Calculated properties

r2SCAN with half a core hole gives an O atom (neighbours Ga at 1.82 Å (which has 4 O), In at 2.08 Å (5 O), In at 2.18 Å (5 O)) in amorphous InGaZnO4 of low density (4.75 g/cm³) (defect-free, quenched sample 1, 1 eV broadening, energy scale calibrated to ZnO's measured peak) (remark: not checked against measurements; a learned potential made the glass) a peak cross-section of the O K-edge absorption (1st of 3 peaks) of 0.96 Mb, a peak cross-section of the O K-edge absorption (2nd of 3 peaks) of 0.84 Mb and a peak cross-section of the O K-edge absorption (3rd of 3 peaks) of 0.68 Mb.